Relaxed structures from a DFT study of interstitial O near the interface of SiO2 on the polar faces of 4H-SiC

They can include metastable forms and reference structures, such as a clean host or a free molecule. Learned potentials proposed many of the starting structures, and made any amorphous part.

A periodic cell (C91H8O64Si120), relaxed in r2SCAN:
283
Lattice="11.0972 0 0 -0.4268 11.089 0 -0.8096 0.6209 25.9901" pbc="T T T"
C 4.061 4.654 0.49
C 4.931 1.653 0.636
C 3.171 7.646 0.614
C 7.961 1.059 0.723
C 1.885 2.401 0.744
C 0.971 5.32 0.712
C 6.158 6.884 0.687
C 8.277 9.046 0.693
C 2.318 10.58 0.745
C 10.851 0.129 0.752
C 10.012 3.07 0.771
C 7.032 3.909 0.761
C 9.183 6.086 0.799
C 0.184 8.309 0.79
C 5.302 9.836 0.773
Si 3.625 2.917 1.219
Si 2.754 5.873 1.153
Si 6.596 2.193 1.333
Si 5.738 5.15 1.278
Si 7.853 7.34 1.34
Si 4.877 8.106 1.321
Si 1.896 8.839 1.33
Si 7.033 10.34 1.259
Si 1.46 0.68 1.366
Si 0.604 3.597 1.366
Si 8.737 4.337 1.373
Si -0.225 6.605 1.418
Si 9.984 9.518 1.367
Si 4.033 11.062 1.351
Si 9.634 1.382 1.481
C 3.62 2.919 3.147
C 2.751 5.866 3.107
C 1.47 0.688 3.248
C 6.596 2.171 3.221
C 0.618 3.627 3.244
C 8.737 4.378 3.245
C 5.729 5.134 3.178
C 7.876 7.34 3.222
C 4.878 8.094 3.206
C 1.906 8.828 3.22
C 10.001 9.542 3.249
C 7.034 10.332 3.181
C 4.035 11.057 3.23
C 9.605 1.406 3.316
C -0.221 6.593 3.272
Si 3.186 1.199 3.845
Si 5.311 3.41 3.822
Si 2.339 4.149 3.8
Si 7.44 5.615 3.839
Si 4.448 6.363 3.808
Si 1.497 7.095 3.835
Si 6.592 8.592 3.827
Si 6.171 0.449 3.85
Si 0.213 1.914 3.908
Si 8.304 2.654 3.87
Si 10.448 4.865 3.873
Si 9.582 7.825 3.876
Si 3.607 9.33 3.857
Si 0.62 10.047 3.87
Si 8.726 10.77 3.889
C 6.171 0.441 5.747
C 8.309 2.656 5.746
C 5.316 3.407 5.72
C 2.34 4.154 5.707
C 7.446 5.619 5.731
C 4.453 6.367 5.713
C 1.493 7.099 5.73
C 6.589 8.587 5.73
C 3.186 1.197 5.751
C 0.206 1.916 5.785
C 10.449 4.872 5.75
C 9.586 7.829 5.76
C 3.608 9.33 5.757
C 0.622 10.052 5.767
C 8.722 10.775 5.773
Si 6.599 2.169 6.349
Si 5.731 5.136 6.342
Si 1.487 0.688 6.401
Si 9.582 1.416 6.376
Si 3.61 2.929 6.356
Si 0.644 3.651 6.367
Si 8.737 4.385 6.353
Si 2.76 5.87 6.363
Si -0.214 6.6 6.358
Si 7.866 7.349 6.355
Si 4.883 8.089 6.365
Si 1.906 8.819 6.382
Si 10.011 9.552 6.394
Si 7.011 10.299 6.394
Si 4.038 11.053 6.393
C 9.58 1.411 8.249
C 6.603 2.17 8.219
C 3.61 2.935 8.24
C 0.651 3.647 8.246
C 8.748 4.385 8.227
C 5.731 5.142 8.225
C -0.209 6.602 8.235
C 7.865 7.356 8.233
C 1.488 0.686 8.298
C 2.752 5.873 8.26
C 4.881 8.087 8.264
C 1.905 8.816 8.272
C 10.011 9.556 8.28
C 7.005 10.301 8.293
C 4.036 11.057 8.314
Si 10.047 3.126 8.84
Si 7.014 3.9 8.811
Si 9.169 6.138 8.82
Si 7.872 0.945 8.905
Si 4.899 1.728 8.868
Si 1.925 2.424 8.912
Si 4.031 4.656 8.896
Si 1.054 5.365 8.903
Si 6.166 6.855 8.882
Si 3.181 7.587 8.915
Si 0.194 8.316 8.9
Si 8.295 9.07 8.906
Si 5.297 9.8 8.938
Si 2.332 10.528 8.934
Si -0.66 11.286 8.909
C 4.992 2.049 10.732
C 10.065 3.105 10.704
C 7.05 3.938 10.655
C 9.172 6.147 10.672
C 7.868 0.943 10.817
C 1.95 2.419 10.821
C 4.027 4.731 10.8
C 1.048 5.351 10.817
C 6.181 6.837 10.781
C 3.174 7.589 10.829
C 0.162 8.283 10.793
C 8.287 9.069 10.801
C 5.301 9.728 10.848
C 2.272 10.446 10.821
C -0.658 11.288 10.801
Si 8.77 4.394 11.1
Si 1.494 0.678 11.42
Si 6.697 2.29 11.423
Si 5.783 5.117 11.381
Si -0.266 6.56 11.405
Si 7.887 7.316 11.393
Si 1.837 8.751 11.443
Si 10.006 9.555 11.405
Si 9.591 1.432 11.451
Si 3.608 3.055 11.476
Si 0.619 3.62 11.454
Si 2.745 5.884 11.461
Si 4.904 8.006 11.484
Si 7 10.294 11.454
O 4.596 1.082 11.681
Si 3.903 10.607 11.681
C 8.74 4.326 12.825
C 1.48 0.66 13.272
C 5.818 5.061 13.266
C -0.301 6.513 13.31
C 7.896 7.262 13.29
C 1.849 8.743 13.329
C 10.01 9.552 13.276
C 7.009 10.262 13.336
C 9.581 1.442 13.431
C 6.611 2.156 13.359
C 0.565 3.609 13.411
C 2.77 5.839 13.37
C 4.908 8.001 13.436
C 3.59 2.917 13.451
C 3.97 10.794 13.584
Si 7.635 5.424 13.8
Si 8.346 2.861 13.884
Si 10.19 4.771 13.861
Si 4.546 6.252 13.941
Si 1.395 7.028 13.931
Si 9.589 7.805 13.859
Si 0.615 10.027 13.903
Si 8.719 10.769 13.938
Si 6.142 0.387 13.971
Si 3.17 1.112 13.967
Si 0.224 1.858 14
Si 5.351 3.39 13.954
Si 6.651 8.504 13.977
Si 2.249 4.168 14.051
Si 3.519 9.098 14.148
C 8.709 4.388 15.152
H 1.241 7.072 15.382
O 9.532 7.942 15.491
O 0.69 10.209 15.547
O 6.083 0.461 15.589
O 2.944 1.074 15.606
O 5.526 3.585 15.591
O 4.759 6.101 15.574
O 6.981 8.553 15.611
O 8.726 10.513 15.572
O 0.412 1.641 15.664
O 1.986 4.438 15.67
O 3.268 8.781 15.736
Si 8.48 9.003 16.143
Si 1.537 0.547 16.234
H 8.682 4.425 16.238
Si 5.172 4.852 16.535
H 10.39 1.725 17.098
Si 2.383 5.038 17.128
Si 6.212 0.732 17.159
O 2.403 6.652 17.2
Si 3.035 8.144 17.212
O 7.447 1.754 17.344
O 3.871 4.478 17.422
O 6.258 5.238 17.664
O 8.752 8.958 17.71
O 4.88 1.449 17.758
O 1.25 11.477 17.833
O 4.505 8.112 17.871
O 6.026 10.368 17.86
O 10.019 1.515 17.967
O 2.042 9.038 18.128
O 1.477 4.457 18.334
Si 8.609 2.14 18.396
O 8.726 3.764 18.512
O 8.96 6.477 18.705
Si 5.562 9.031 18.662
Si 8.395 7.982 18.945
O 6.782 8.044 19.046
Si 1.474 10.307 18.961
Si 4.564 2.187 19.172
O 2.999 2.545 19.346
Si 5.884 5.013 19.266
O 5.488 3.46 19.45
Si 8.71 5.066 19.48
Si 1.872 3.637 19.689
H 4.834 5.911 19.737
O 0.049 10.051 19.666
O 8.161 1.451 19.791
O 4.872 9.521 20.025
O 7.237 5.217 20.135
O 2.517 10.644 20.178
O 5.001 1.122 20.298
O 0.523 2.937 20.252
O 9.046 8.593 20.279
O 9.816 4.853 20.633
Si 4.066 10.737 20.691
Si 10.081 9.705 20.827
O 2.412 4.635 20.88
Si 8.655 1.169 21.296
Si -0.526 3.59 21.317
O 9.238 10.989 21.335
O 1.05 6.705 21.745
O 9.493 2.484 21.755
O -0.227 9.039 22.076
O 7.333 0.931 22.218
Si 1.64 5.252 22.173
O 4.506 10.656 22.249
O 0.396 4.23 22.512
Si 0.198 7.648 22.75
Si 5.609 11.526 23.077
O 9.965 6.811 23.19
O 2.53 5.523 23.499
O 5.211 1.582 23.828
O 1.148 7.927 24.039
O 8.826 4.48 24.09
O 4.116 3.72 24.216
O 9.771 2.055 24.316
O 5.08 6.012 24.299
O 3.938 8.205 24.258
O 6.68 8.266 24.267
O 2.382 10.136 24.322
O 8.706 10.398 24.324
O 6.154 10.67 24.322
O -0.003 11.255 24.322
O 2.615 1.607 24.357
Si 9.588 5.895 24.46
Si 3.68 5.195 24.596
Si 4.07 2.224 24.743
Si 5.322 7.535 24.808
Si 2.442 8.581 24.755
Si 7.317 9.688 24.832
Si 1.497 11.339 24.892
Si 9.632 11.646 24.879
Si 8.796 3.142 25.035
O 7.444 2.159 25.313
O -0.095 5.681 25.273
O 8.551 6.789 25.34
H 0.994 3.031 25.638
H 6.254 4.516 25.657
H -0.645 8.887 25.684
H 4.459 10.468 25.671

A periodic cell (C91H8O64Si120, charge -1, net moment 1 μB), relaxed in r2SCAN:
283
Lattice="11.0972 0 0 -0.4268 11.089 0 -0.8096 0.6209 25.9901" pbc="T T T"
C 4.064 4.635 0.481
C 4.93 1.633 0.617
C 3.174 7.623 0.605
C 10.851 0.102 0.729
C 7.963 1.035 0.702
C 1.885 2.378 0.726
C 7.037 3.888 0.742
C 0.974 5.298 0.707
C 6.164 6.862 0.668
C 8.283 9.018 0.673
C 2.317 10.555 0.725
C 10.016 3.047 0.756
C 9.186 6.064 0.79
C 0.185 8.283 0.778
C 5.306 9.811 0.752
Si 3.623 2.896 1.21
Si 2.756 5.852 1.153
Si 7.038 10.313 1.241
Si 1.457 0.656 1.348
Si 6.6 2.172 1.315
Si 5.744 5.13 1.267
Si 7.857 7.317 1.334
Si 4.883 8.082 1.311
Si 1.896 8.814 1.321
Si 4.034 11.037 1.332
Si 0.607 3.574 1.361
Si 8.74 4.317 1.363
Si -0.223 6.581 1.418
Si 9.986 9.493 1.357
Si 9.636 1.356 1.465
C 3.619 2.897 3.126
C 2.753 5.843 3.1
C 1.465 0.662 3.22
C 6.602 2.149 3.194
C 0.618 3.605 3.234
C 8.741 4.36 3.228
C 5.734 5.115 3.158
C 7.879 7.316 3.214
C 4.884 8.066 3.189
C 1.905 8.801 3.204
C 10.002 9.516 3.237
C 7.042 10.303 3.153
C 4.035 11.03 3.203
C 9.611 1.379 3.293
C -0.219 6.569 3.27
Si 6.178 0.42 3.819
Si 3.179 1.172 3.82
Si 8.316 2.633 3.847
Si 5.313 3.391 3.802
Si 2.339 4.126 3.798
Si 7.44 5.59 3.837
Si 4.453 6.337 3.806
Si 1.5 7.07 3.838
Si 6.595 8.569 3.821
Si 3.609 9.297 3.838
Si 0.215 1.89 3.9
Si 10.448 4.841 3.876
Si 9.584 7.801 3.877
Si 0.622 10.024 3.862
Si 8.728 10.748 3.879
C 6.186 0.404 5.692
C 3.165 1.163 5.702
C 8.329 2.638 5.703
C 5.321 3.395 5.682
C 2.343 4.127 5.696
C 7.445 5.593 5.731
C 4.459 6.34 5.713
C 1.496 7.072 5.735
C 6.594 8.563 5.723
C 3.61 9.293 5.717
C 0.206 1.893 5.776
C 10.448 4.85 5.755
C 9.586 7.806 5.759
C 0.623 10.027 5.759
C 8.727 10.754 5.763
Si 6.605 2.142 6.28
Si 3.629 2.874 6.337
Si 5.731 5.101 6.348
Si 4.041 11.039 6.334
Si 1.488 0.667 6.389
Si 9.582 1.399 6.372
Si 0.649 3.626 6.369
Si 8.732 4.355 6.36
Si 2.767 5.835 6.37
Si -0.212 6.576 6.366
Si 7.865 7.324 6.359
Si 4.883 8.068 6.36
Si 1.916 8.799 6.378
Si 10.013 9.532 6.393
Si 7.013 10.282 6.381
C 6.685 2.156 8.101
C 3.571 2.917 8.215
C 8.733 4.362 8.244
C 5.726 5.097 8.247
C -0.212 6.581 8.246
C 7.86 7.333 8.239
C 4.016 10.96 8.204
C 1.488 0.671 8.293
C 9.586 1.39 8.253
C 0.643 3.626 8.254
C 2.763 5.841 8.276
C 4.889 8.061 8.264
C 1.904 8.798 8.275
C 10.009 9.537 8.281
C 7.006 10.29 8.287
Si 4.916 1.653 8.435
Si 10.037 3.108 8.847
Si 6.996 3.829 8.833
Si 9.161 6.11 8.827
Si 7.862 0.946 8.905
Si 1.926 2.409 8.921
Si 4.026 4.585 8.917
Si 1.058 5.342 8.905
Si 6.159 6.822 8.888
Si 3.189 7.567 8.909
Si 0.198 8.302 8.896
Si 8.288 9.054 8.904
Si 5.289 9.797 8.92
Si 2.351 10.524 8.91
Si -0.658 11.271 8.905
O 5.315 1.72 10.011
C 10.048 3.097 10.719
C 6.978 3.824 10.716
C 9.156 6.112 10.685
C 1.913 2.412 10.85
C 4.035 4.587 10.848
C 1.05 5.343 10.825
C 6.16 6.822 10.798
C 3.19 7.563 10.829
C 0.19 8.297 10.795
C 8.288 9.049 10.807
C 5.294 9.799 10.848
C 2.335 10.525 10.821
C -0.665 11.277 10.81
C 7.867 0.938 10.854
Si 8.723 4.345 11.128
C 4.852 1.637 11.343
Si 1.479 0.677 11.426
Si 5.77 5.076 11.411
Si -0.261 6.561 11.4
Si 7.877 7.299 11.395
Si 1.894 8.796 11.428
Si 10.01 9.546 11.404
Si 9.586 1.428 11.466
Si 0.6 3.623 11.463
Si 2.763 5.837 11.465
Si 4.897 8.059 11.473
Si 7.011 10.292 11.455
Si 6.634 2.169 11.606
Si 3.551 2.935 11.642
Si 3.995 10.939 11.624
C 8.741 4.331 12.86
C 1.487 0.678 13.297
C 5.818 5.073 13.311
C -0.284 6.54 13.309
C 7.901 7.272 13.3
C 1.877 8.794 13.316
C 10.017 9.561 13.282
C 0.567 3.63 13.431
C 2.779 5.855 13.383
C 4.915 8.047 13.432
C 7.021 10.279 13.355
C 9.597 1.454 13.458
C 6.677 2.184 13.543
C 4.011 10.942 13.524
C 3.566 2.939 13.587
Si 7.646 5.441 13.828
Si 10.206 4.805 13.87
Si 4.549 6.294 13.949
Si 1.418 7.073 13.912
Si 9.596 7.818 13.863
Si 0.617 10.044 13.908
Si 6.181 0.414 14.039
Si 3.16 1.141 14.035
Si 0.23 1.876 14.013
Si 8.39 2.889 13.966
Si 5.364 3.416 14.046
Si 6.66 8.523 13.98
Si 8.732 10.779 13.951
Si 2.232 4.206 14.101
Si 3.549 9.193 14.091
C 8.767 4.443 15.19
H 1.26 7.141 15.362
O 9.536 7.947 15.5
O 4.754 6.172 15.592
O 6.982 8.557 15.62
O 0.658 10.209 15.562
O 8.732 10.516 15.589
O 2.943 1.021 15.666
O 0.419 1.663 15.684
O 5.52 3.651 15.679
O 1.94 4.512 15.711
O 3.3 8.9 15.701
O 5.63 11.447 15.656
Si 8.479 9.004 16.149
Si 1.507 0.541 16.258
H 8.766 4.509 16.275
Si 5.157 4.943 16.578
H 10.392 1.772 17.097
Si 2.361 5.136 17.148
Si 6.215 0.729 17.198
O 2.396 6.751 17.179
Si 3.06 8.233 17.165
O 7.437 1.775 17.336
O 3.847 4.582 17.458
O 6.234 5.325 17.719
O 8.726 8.953 17.724
O 4.878 1.451 17.78
O 4.53 8.163 17.828
O 1.19 11.507 17.863
O 10.012 1.559 17.963
O 6.07 10.405 17.957
O 2.091 9.117 18.117
Si 8.595 2.161 18.394
O 1.464 4.56 18.367
O 8.691 3.783 18.534
O 8.927 6.484 18.725
Si 5.553 9.054 18.69
Si 8.368 7.99 18.965
Si 1.46 10.335 18.974
O 6.758 8.06 19.103
Si 4.547 2.21 19.175
O 2.983 2.588 19.308
Si 5.863 5.045 19.31
O 5.475 3.483 19.446
Si 8.685 5.079 19.507
Si 1.867 3.684 19.682
O 0.04 10.016 19.663
O 8.153 1.452 19.783
H 4.813 5.924 19.816
O 4.796 9.527 20.024
O 0.519 2.973 20.234
O 7.218 5.227 20.181
O 2.473 10.689 20.212
O 4.961 1.152 20.318
O 9.029 8.593 20.298
O 9.803 4.869 20.648
Si 4.03 10.761 20.706
Si 10.074 9.697 20.835
O 2.425 4.641 20.896
Si 8.655 1.172 21.286
Si -0.528 3.603 21.314
O 9.244 10.997 21.325
O 9.495 2.488 21.737
O 1.043 6.704 21.741
O -0.236 9.034 22.084
O 7.334 0.931 22.206
Si 1.641 5.256 22.182
O 4.502 10.666 22.252
O 0.398 4.23 22.511
Si 0.19 7.64 22.753
Si 5.615 11.527 23.077
O 9.959 6.797 23.183
O 2.525 5.534 23.505
O 5.224 1.587 23.825
O 1.14 7.912 24.038
O 8.836 4.459 24.074
O 4.081 3.703 24.189
O 3.936 8.176 24.243
O 6.675 8.249 24.24
O 2.621 1.574 24.332
O 9.777 2.032 24.294
O 5.081 5.987 24.283
O 2.384 10.108 24.303
O 8.707 10.375 24.298
O 6.162 10.655 24.306
O -0.001 11.231 24.299
Si 9.587 5.877 24.455
Si 3.677 5.181 24.596
Si 4.064 2.211 24.733
Si 5.324 7.512 24.796
Si 2.444 8.557 24.752
Si 7.321 9.664 24.817
Si 1.498 11.312 24.878
Si 9.635 11.62 24.862
Si 8.806 3.12 25.023
O 7.456 2.135 25.291
O -0.095 5.67 25.264
O 8.543 6.767 25.328
H 0.99 3.014 25.621
H 6.262 4.501 25.638
H -0.649 8.856 25.673
H 4.462 10.437 25.65

A periodic cell (C91H8O64Si120, charge -1, net moment 1 μB), relaxed in r2SCAN:
283
Lattice="11.0972 0 0 -0.4268 11.089 0 -0.8096 0.6209 25.9901" pbc="T T T"
C 4.072 4.617 0.503
C 4.941 1.619 0.637
C 3.181 7.606 0.617
C 10.862 0.094 0.748
C 7.973 1.024 0.723
C 1.897 2.365 0.748
C 0.982 5.284 0.717
C 6.168 6.844 0.687
C 8.286 9.009 0.685
C 2.328 10.542 0.745
C 10.026 3.035 0.772
C 7.044 3.872 0.763
C 9.193 6.05 0.802
C 0.193 8.271 0.788
C 5.314 9.798 0.769
Si 3.636 2.881 1.231
Si 2.764 5.835 1.167
Si 6.607 2.158 1.337
Si 5.75 5.111 1.289
Si 7.864 7.304 1.341
Si 4.888 8.067 1.323
Si 1.905 8.8 1.332
Si 7.044 10.303 1.26
Si 1.47 0.644 1.369
Si 0.617 3.562 1.376
Si 8.749 4.3 1.379
Si -0.215 6.568 1.426
Si 9.993 9.481 1.365
Si 4.044 11.024 1.352
Si 9.645 1.347 1.483
C 2.761 5.824 3.117
C 1.481 0.65 3.247
C 6.607 2.132 3.221
C 3.631 2.88 3.154
C 8.747 4.339 3.248
C 5.74 5.092 3.185
C 7.886 7.301 3.22
C 4.889 8.051 3.203
C 1.915 8.786 3.217
C 10.011 9.503 3.243
C 7.047 10.292 3.176
C 4.046 11.016 3.227
C 9.616 1.369 3.314
C 0.631 3.592 3.251
C -0.212 6.555 3.276
Si 6.184 0.409 3.849
Si 5.321 3.367 3.838
Si 2.353 4.106 3.82
Si 7.45 5.576 3.848
Si 4.459 6.32 3.818
Si 1.507 7.054 3.845
Si 6.602 8.551 3.828
Si 3.197 1.16 3.852
Si 0.224 1.878 3.913
Si 8.314 2.615 3.878
Si 10.456 4.827 3.885
Si 9.592 7.787 3.88
Si 3.617 9.284 3.853
Si 0.63 10.008 3.872
Si 8.739 10.733 3.889
C 6.186 0.395 5.734
C 5.327 3.357 5.735
C 2.357 4.105 5.73
C 7.452 5.577 5.735
C 4.464 6.319 5.717
C 1.502 7.056 5.737
C 6.6 8.545 5.724
C 3.618 9.277 5.74
C 3.201 1.153 5.75
C 0.218 1.881 5.782
C 8.318 2.615 5.752
C 10.453 4.834 5.759
C 9.593 7.793 5.758
C 0.634 10.012 5.762
C 8.739 10.739 5.766
Si 1.498 0.652 6.402
Si 9.599 1.38 6.382
Si 6.61 2.116 6.362
Si 3.627 2.872 6.397
Si 0.65 3.614 6.384
Si 8.739 4.344 6.371
Si 5.739 5.088 6.362
Si 2.771 5.826 6.384
Si -0.209 6.564 6.368
Si 7.874 7.308 6.361
Si 4.894 8.041 6.366
Si 1.918 8.78 6.387
Si 10.023 9.516 6.396
Si 7.03 10.258 6.388
Si 4.053 10.995 6.374
C 9.604 1.38 8.248
C 6.616 2.101 8.23
C 8.737 4.343 8.243
C 5.73 5.085 8.24
C -0.211 6.576 8.237
C 7.868 7.314 8.232
C 1.5 0.66 8.284
C 3.63 2.865 8.306
C 0.652 3.622 8.253
C 2.76 5.829 8.273
C 4.895 8.032 8.255
C 1.918 8.786 8.273
C 10.024 9.525 8.275
C 7.033 10.258 8.275
C 4.057 10.982 8.253
Si 6.996 3.832 8.837
Si 9.167 6.1 8.83
Si 7.91 0.894 8.908
Si 4.921 1.609 8.893
Si 1.912 2.397 8.947
Si 10.049 3.1 8.862
Si 4.03 4.6 8.945
Si 1.051 5.344 8.916
Si 6.17 6.8 8.894
Si 3.192 7.55 8.927
Si 0.208 8.292 8.903
Si 8.312 9.026 8.903
Si 5.33 9.744 8.911
Si 2.353 10.515 8.912
Si -0.637 11.256 8.913
C 10.03 3.105 10.718
C 6.965 3.811 10.689
C 9.155 6.109 10.678
C 7.974 0.873 10.812
C 5.126 1.406 10.765
C 1.819 2.428 10.817
C 4.007 4.69 10.82
C 1.019 5.371 10.81
C 6.175 6.782 10.788
C 3.181 7.581 10.83
C 0.2 8.301 10.792
C 8.318 9.02 10.795
C 5.361 9.683 10.808
C 2.362 10.54 10.8
C -0.624 11.263 10.802
Si 8.711 4.345 11.113
Si 1.506 0.698 11.42
Si 6.721 2.097 11.441
Si 5.742 5.056 11.403
Si -0.27 6.571 11.406
Si 7.878 7.281 11.395
Si 1.902 8.817 11.424
Si 10.027 9.543 11.401
Si 7.049 10.248 11.435
Si 9.64 1.416 11.454
Si 0.587 3.66 11.491
Si 2.717 5.857 11.498
Si 4.91 8.003 11.464
Si 4.093 10.878 11.464
O 4.368 2.122 11.727
Si 3.216 3.264 11.767
C 8.708 4.347 12.838
C 1.48 0.703 13.281
C 5.78 5.077 13.282
C -0.302 6.55 13.315
C 7.886 7.271 13.293
C 1.869 8.828 13.298
C 10.011 9.566 13.272
C 7.021 10.276 13.326
C 9.585 1.457 13.439
C 6.612 2.171 13.384
C 0.51 3.655 13.45
C 2.745 5.913 13.419
C 4.912 8.053 13.409
C 4.029 10.982 13.394
C 3.481 3.021 13.741
Si 7.599 5.437 13.811
Si 8.339 2.882 13.893
Si 10.157 4.808 13.875
Si 4.523 6.307 13.94
Si 1.397 7.121 13.929
Si 9.58 7.824 13.858
Si 0.61 10.068 13.892
Si 8.725 10.785 13.931
Si 6.168 0.429 13.959
Si 3.169 1.181 13.992
Si 0.22 1.897 14.008
Si 5.309 3.412 13.999
Si 6.649 8.528 13.965
Si 3.555 9.231 14.031
Si 2.158 4.266 14.133
C 8.683 4.423 15.162
H 1.21 7.245 15.373
O 9.516 7.958 15.493
O 0.623 10.208 15.547
O 6.059 0.436 15.586
O 2.971 0.927 15.623
O 5.603 3.65 15.629
O 4.775 6.174 15.572
O 6.968 8.577 15.606
O 8.718 10.534 15.57
O 0.445 1.673 15.673
O 1.776 4.62 15.73
O 3.328 8.957 15.655
Si 8.467 9.023 16.134
Si 1.522 0.531 16.23
H 8.657 4.465 16.248
Si 5.162 4.916 16.527
Si 6.213 0.769 17.14
H 10.409 1.783 17.094
Si 2.346 5.179 17.132
Si 3.089 8.277 17.116
O 2.45 6.79 17.157
O 7.44 1.804 17.319
O 3.818 4.534 17.349
O 4.878 1.479 17.749
O 6.208 5.325 17.692
O 8.734 8.975 17.708
O 1.618 0.432 17.841
O 4.555 8.209 17.784
O 6.08 10.441 17.889
O 10.015 1.574 17.955
O 2.116 9.148 18.08
Si 8.596 2.173 18.381
O 1.5 4.647 18.41
O 8.689 3.794 18.539
Si 5.574 9.097 18.644
O 8.925 6.498 18.715
Si 8.376 8.009 18.945
Si 1.473 10.351 18.947
Si 4.537 2.233 19.145
O 6.767 8.097 19.078
O 2.97 2.604 19.288
Si 5.843 5.069 19.28
O 5.449 3.513 19.432
Si 8.669 5.096 19.501
Si 1.878 3.716 19.687
O 0.062 10.016 19.655
O 8.161 1.456 19.772
H 4.79 5.953 19.774
O 4.828 9.574 19.985
O 0.514 3.016 20.22
O 7.195 5.255 20.157
O 2.485 10.703 20.189
O 4.96 1.184 20.296
O 9.04 8.603 20.282
O 9.771 4.886 20.662
Si 4.042 10.789 20.675
Si 10.09 9.702 20.82
O 2.448 4.625 20.936
Si 8.666 1.175 21.273
Si -0.538 3.623 21.306
O 9.261 11.002 21.317
O 9.503 2.49 21.734
O 1.059 6.699 21.757
O -0.233 9.029 22.077
O 7.348 0.93 22.204
Si 1.645 5.248 22.202
O 4.508 10.684 22.226
O 0.385 4.237 22.515
Si 0.195 7.64 22.755
Si 5.625 11.522 23.065
O 9.968 6.795 23.198
O 2.517 5.518 23.539
O 5.238 1.572 23.842
O 1.141 7.917 24.046
O 8.844 4.447 24.089
O 4.092 3.689 24.21
O 9.785 2.02 24.308
O 5.084 5.972 24.303
O 3.943 8.164 24.258
O 6.683 8.231 24.265
O 2.402 10.101 24.326
O 8.715 10.365 24.319
O 6.167 10.636 24.291
O 0.01 11.218 24.321
O 2.631 1.565 24.354
Si 9.599 5.866 24.463
Si 3.68 5.165 24.614
Si 4.078 2.196 24.748
Si 5.329 7.496 24.812
Si 2.45 8.546 24.761
Si 7.323 9.656 24.824
Si 1.509 11.301 24.895
Si 9.644 11.611 24.877
Si 8.815 3.108 25.037
O 7.465 2.123 25.313
O -0.084 5.655 25.275
O 8.553 6.749 25.342
H 1.007 2.999 25.643
H 6.266 4.482 25.659
H -0.637 8.844 25.683
H 4.471 10.43 25.667
